First-principles data

monoclinic CuY2Zn2 (C2/m)
functional: DFT (r2SCAN)
cell volume per atom: 20.5 A^3/atom